DFT results

Within r²SCAN+rVV10, AcSBr [P6$_{3}$mc] is found to have a magnetization M of 0.0 Bohr magnetons per atom.
Within DFT-r2SCAN, Cu: the Cu(111) surface with 1 O and 1 Si added, structure 328ac6 is found to have an energy change from the start of -0.01 eV.
Within HSE (33% exact exchange) defect energies in mass action, CuI with Zn impurities at 10^15 cm⁻³, grown at 250 °C under conditions corresponding to 1 on a scale from anion-poor (0) to anion-rich (1) (remark: an upper limit) is found to have a log10 of the compensating charge concentration in cm⁻³ of 12.
Within DFT-HSE06, Zn$_{3}$Be$_{2}$Te$_{4}$Se [C2] is found to have a magnetization M of 0.0 Bohr magnetons per atom.
GaAs with Be impurities at 10^18.85 cm⁻³, grown at 1000 °C under conditions corresponding to 0 on a scale from anion-poor (0) to anion-rich (1) was studied in VASP (PBEsol with hybrid band edges), where its decimal logarithm of the hole number density per cubic centimetre equals 18.85, its log10 of the compensating charge concentration in cm⁻³ equals 15.29, its common logarithm of the solubility per cubic centimeter equals 19.70 and its supersaturation (μ − μ$_{sat}$) equals -0.435 eV.
Within DFT-PBEsol, −1.2%-strained InAs is found to have an energy relative to the phase-separated binaries of 0.0 meV/atom.
HfSiS [P4/nmm] was studied in r²SCAN, with faces that PET-OMat relaxed and DFT didn't, where its nanoparticle formation energy at a size of 5 nm, from slabs relaxed only with a machine-learned interatomic potential equals -1.148 eV/atom.
Within VASP (LAK), CdS on InAs at +0.8% strain, cation first (remark: positive if it keeps its carrier in the second material) is found to have a VB offset of 1.33 eV and a CBO of -0.0475 eV.
Within DFT-r2SCAN, V$_{6}$C$_{2}$N (0001) [P$\bar{3}$1m] is found to have a surface energy of 3.4 J m-2.
the Li-Ba-Pt compound LiBaPt [P4/nmm] was studied in DFT-r2SCAN, where its ΔE$_{f}$ equals -0.6 eV/atom.
the strontium manganese fluoride SrMnF$_{6}$ [R$\bar{3}$m] was studied in DFT-r2SCAN, where its magnetization M equals 0.0 Bohr magnetons per atom.
Within r²SCAN+rVV10, the (221) surface of antiperovskite Sc3InB [Pm-3m] is found to have a surface energy of 1.7 J m-2.
Within DFT-r2SCAN, the aluminum arsenide Al$_{12}$As [R$\bar{3}$m] is found to have a magnetization M of 0.0 Bohr magnetons per atom.
the F/Si$_{3}$Ge$_{2}$/H stack with a 2D electron concentration of 6e12 cm⁻² was studied in DFT-r2SCAN, where its Stark shift of E$_{g}$ equals -175 meV.
the copper molybdenum nitride CuMo$_{2}$N$_{3}$ [P$\bar{6}$m2] was studied in r²SCAN+rVV10, where its atomic volume equals 11 Å³ per atom.
Within DFT-r2SCAN, Rb$_{2}$BeGeO$_{4}$ [I$\bar{4}$] is found to have a magnetization M of 0.0 Bohr magnetons per atom.
Within DFT-r2SCAN, Al2O3: α-Al2O3 with 1 C, 1 N and 1 O added, and 2 Al removed, in charge state −1, structure 6a9777 is found to have an energy change from the start of -0.26 eV.
Within DFT-PBE, the Ba-La-Y compound BaLa$_{4}$Y$_{5}$ [P$\bar{3}$m1] is found to have an atomic volume of 36 Å³ per atom.
HoRu3B2 [P6/mmm] was studied in DFT-r2SCAN, where its ΔE$_{f}$ equals -0.5 eV/atom.
Within DFT-r2SCAN, Nb$_{4}$CuSiSb$_{2}$ [I4/mcm] is found to have an atomic volume of 17 Å³ per atom.
PmIr3Si2 [Imma] was studied in DFT-r2SCAN, where its ΔE$_{f}$ equals -1.0 eV/atom.
When NaClO3 (P213) is measured, the density is 2.49 g/cm³ (FeSi type). Within DFT-r2SCAN, cubic sodium chlorate is found to have a ρ of 2.53 g cm⁻³, a ΔE vs. competing phases of 121 meV/atom and an atomisation energy per atom of 2.91 eV/atom.
Within DFT-PBEsol, the hydrogen-terminated (111) diamond surface (remark: counted from the hydrogen-terminated face) is found to have a surface stress change of 0.000 N/m.
The (101) surface of V5Ge3 [I4/mcm] was studied in RPBE, where its RPBE adsorption energy of H equals -0.91 eV, its RPBE adsorption energy of N equals -2.26 eV and its RPBE adsorption energy of H relative to that of N equals 1.35 eV.
Experimentally, SrCrO4 (P21/c) has a density of 3.9 g/cm³. Within r²SCAN+rVV10, strontium chromate (SrCrO$_{4}$) [P2$_{1}$/c] is found to have a ρ of 4.01 g cm⁻³, a ΔE vs. competing phases of -165 meV/atom and an atomisation energy per atom of 5.44 eV/atom.
Within r²SCAN+U, the sodium nickel manganese oxide NaNi$_{2}$MnO$_{6}$ [R3] is found to have an atomic volume of 10 Å³ per atom.
Within r²SCAN+rVV10, GdSAt [Pmmn] is found to have a magnetization M of 0.0 Bohr magnetons per atom.
CsGaSe$_{2}$-mC16 was studied in r²SCAN+rVV10, where its calculated E$_{g}$ equals 2.9 eV.
Within r²SCAN+rVV10, ThTeS [Pnma] is found to have an atomic volume of 26 Å³ per atom.
In experiments on MoSe2 (P63/mmc), the smallest direct gap is 1.55 eV (single crystal, 300 K, A exciton transition energy, exciton binding not added, piezoreflectance). 2H-molybdenum diselenide [P6$_{3}$/mmc] was studied in optB86b-vdW, where its calculated minimum direct energy gap equals 1.42 eV.
Within VASP (PBEsol with hybrid band edges), GeO$_{2}$ grown in a hydrogen ambient (10^−1 bar, 800 °C, anion share 1) with Ga at a doping level of 10^15 cm⁻³ and given a post-growth anneal at 750 °C (remark: hydrogen from H2 or its compound with the anion, whichever gives it the lower chemical potential) is found to have an E$_{F}$ at 300 K of 0.558 eV, an acceptor ionization energy E$_{A}$ of 0.178 eV, a log10 of the compensating charge concentration in cm⁻³ of 14.71, a common logarithm of the solubility per cubic centimeter of 17.96 and a supersaturation (μ − μ$_{sat}$) of -1.25 eV.
Within DFT-r2SCAN, Cu6Ga4S9 [P1] is found to have a ΔE$_{f}$ of -0.6 eV/atom.